Simulation summary

K2CuVSe4 (Fddd) by r2SCAN+rVV10 → crystal density 3.93 g/cc, energy of cohesion 3.74 eV atom⁻¹
Sn3GeO6 (R3), N on O's site by r2SCAN+rVV10, against HSE06's band edges → acceptor charge transition level referenced to the VBM 0.75 eV, depth of the deepest nitrogen defect level 0.75 eV